compound, space group, case, functional, result
Cs2LiFeCl6, -, "thin film exposing the (110) face, thickness ~14 Å, I replacing the outermost Cl atoms", HSE06, electron work function 5.54 eV
orthorhombic TlI3(010) slab, "Pnma, #62", 12.4 Å thick film, PBEsol, electron affinity χ 4.45 eV